Computed values

Within LAK on r2SCAN geometries, an O atom (bonded to 2 In and 2 Zn; to 2 In and 3 Zn without the defect; 2.68 Å from the defect) at interstitial H (charge -1; as a hydroxyl; nearest metals Zn at 2.4 Å, Zn at 2.5 Å, In at 2.9 Å, Zn at 3.0 Å and In at 3.1 Å) in amorphous indium zinc oxide with an atomic In:Zn ratio of 1:2 (remark: such values missed their lab check; a learned potential made the glass; it may ionize in a larger cell; metals trap two of the electrons, and in HSE06 such forms are almost never as stable as charge +1; includes a lasting rearrangement of the glass) is found to have a quadrupole coupling C_Q of ¹⁷O of 1.26 MHz.
Within ωB97M-V//ωB97X-D3(BJ), the gas-phase dissociative electron attachment e⁻ + RhCp(vtms) → Rh(vtms) + Cp⁻ (vtms: vinyltrimethylsilane) (remark: not checked against measurements) is found to have a thermochemical threshold energy at 0 K of 1.70 eV.
The etch step *AsH2 + *AsH → *As + AsH3(g) (AsH3 forming from AsH2 and a neighbouring AsH; once the site has reacted with 3 HBr) on bare InAs(110) surface (1.57 nm² surface cell) was studied in RPBE//r2SCAN+rVV10 (remark: not checked against measurements; other bonds change too; the initial surface may have a lower form), where its reaction energy (to the separated products, at the best site found) equals -0.36 eV.
Within harmonic transition-state theory on rev-vdW-DF2, the dissociation of adsorbed Al(CH$_3$)$_3$ into adsorbed Al(CH$_3$)$_2$ and CH$_3$ on Al-terminated Al$_3$Ti(110) with 17.9 preadsorbed Ti atoms per nm² (surface cell area 1.4 nm²) (remark: this method missed its lab check on clean surfaces' barriers; the surface itself rearranges; the program warned about an electronic state; the layer rearranges into a lower form than its reference; no saddle was found on the path) is found to have a log10 of the backward rate constant in s⁻¹ (300 °C, per site at unit coverages) of 2.6.